DFT results

r2SCAN, of the electrons alone gives Cu2P2SeS in Cc a RI of 3.470 and a birefringence magnitude of 0.312. r2SCAN meta-GGA predicts that Pb$_2$HfTiO$_6$ in P4mm has a theoretical band-gap energy of 2.85 eV. r2SCAN meta-GGA gives LiLaF$_4$ in I4$_1$/a a mean atomic volume of 13.7 Å3/atom. r2SCAN+D4 gives CuGaBr$_2$Cl$_2$ in C2 a formation energy per atom of -0.95 eV per atom. r2SCAN meta-GGA predicts that KHg(CO3)F in P-6 has a mean atomic volume of 15.3 Å3/atom. r2SCAN+rVV10 gives TaNbO$_2$I$_4$ in Cm a mass per unit volume of 6.27 g/cm^3, a formation energy ΔE$_{cp}$ relative to the most competing phases of 32 meV per atom and an E$_{coh}$ of 4.80 eV per atom. r2SCAN+D4 gives ZnW$_2$O$_5$Cl$_4$ in I-4m2 a DOS effective mass of electrons m$_{de}$ of 0.75 m₀, a minimum interband spacing to the next-higher band over near-edge electron states of 0.03 eV, a minimum directional electron effective mass of 0.19 m₀, an interband spacing to the next-higher band at the electron band edge of 0.03 eV, a valence-band DOS effective mass of 7.37 m₀ and a closest approach in energy of the top valence band to the next lower band around the VBM of 0.00 eV. HSE06 with spin-orbit coupling gives NaAuIn2 in Cmcm a HSE06+SOC band gap of 0.00 eV, an E$_{inv}$ (HSE06, negative for inverted bands) of -1.89 eV and a HSE06 topologically non-trivial gap of 0.00 eV. r2SCAN, of the electrons alone, at long wavelengths predicts that Li$_7$TaO$_6$ in R3 has a RI of 1.799 and a birefringence magnitude of 0.039. DD-RSH-CAM with spin-orbit coupling predicts that defect chalcopyrite CdAl$_2$Te$_4$ has a theoretical bandgap difference (lowest direct − fundamental, DD-RSH-CAM) of 0.01 eV. r2SCAN meta-GGA gives LiYCu2P2 in P-3m1 a net magnetization of 0.00 μB/atom. r2SCAN+rVV10 gives NiSeI in Pmmn a maximum local magnetic moment of 0.48 μ_B, a magnetisation μ$_{0M}$ of 0.00 T, an unsigned degree of spin polarisation at E$_F$ of 0.0 % and a ferromagnetic stabilization energy relative to the lowest competing magnetic order of -8 meV per magnetic atom. DFT (PBEsol) gives Ca$_2$BiH$_2$ in I4/mmm a mean atomic volume of 19.0 Å3/atom. an independent-particle absorption spectrum (r2SCAN+rVV10, shifted to HSE06's gap) predicts that cesium iodate in R3m (gap: HSE06, wavelength: 589, thickness: 500) has a theoretical absorption onset relative to the band gap of 0.01 eV, a refractive index at 589 nm of 1.94 and a Δn at 589 nm of 0.192. r2SCAN meta-GGA predicts that CaNiGe in P4/nmm has a mass per unit volume of 4.98 g/cm^3, a formation energy ΔE$_{cp}$ relative to the most competing phases of 21 meV per atom, an E$_{coh}$ of 4.10 eV per atom and an electronic DOS g(E$_F$) of 0.69 per eV per atom. r2SCAN's bands fitted to HSE06's (with spin-orbit coupling) predicts that ordered ZnTe$_{0.2}$Se$_{0.8}$ in I-4m2 (temperature: 600, bands: hse06, doping: 19) has a bandgap of the input band structure (HSE06 with spin-orbit coupling, negative if the bands overlap) of 1.84 eV. r2SCAN+rVV10 gives rubidium hexafluorosilicate in Fm-3m a mass per unit volume of 3.64 g/cm^3, a formation energy ΔE$_{cp}$ relative to the most competing phases of -83 meV per atom and an E$_{coh}$ of 4.77 eV per atom. As measured, it has a density of 3.332 g/cm³ (293 K). r2SCAN meta-GGA gives Zr$_4$C$_3$Se in R-3m a mass per unit volume of 6.70 g/cm^3, a formation energy ΔE$_{cp}$ relative to the most competing phases of 42 meV per atom, an E$_{coh}$ of 7.17 eV per atom and an electronic DOS g(E$_F$) of 0.21 per eV per atom. r2SCAN meta-GGA gives CaPt$_2$Au$_3$ in P6/mmm a formation energy per atom of -0.44 eV per atom. PET-OMAD, Reuss's bound at 300 K, on a structure that the potential relaxed and DFT didn't gives Sc$_4$MgRh$_6$Ge$_6$ in Im-3m a MLIP-predicted bulk modulus (Reuss average) at 300 K of 116.5 GPa. r2SCAN with independent particles and HSE06's gap gives KMoSbO$_6$ in Ima2 an independent-particle electronic dielectric constant of 3.79, an Abbe number V$_d$ of 19.3, a spread of the absorption onset energy E$_{onset}$ between polarisations of 0.12 eV and an α at λ = 589 nm of 0.00 per μm. r2SCAN+rVV10 predicts that BaSrNCl in R3m has a lowest optical phonon frequency of 82 1/cm, a highest phonon frequency at Γ with the non-analytical term correction of 444 1/cm and a total width of the hyperbolic bands of 278 1/cm. HSE06, of the electrons alone, at long wavelengths gives AuSiP in P6$_3$mc a birefringence magnitude of 0.060 and a RI of 3.330. r2SCAN+rVV10 with independent particles and HSE06's gap, where absorption reaches 1 per μm gives K2TeI2Cl4 in Pnnm an E(α = 1 μm⁻¹) of 2.49 eV.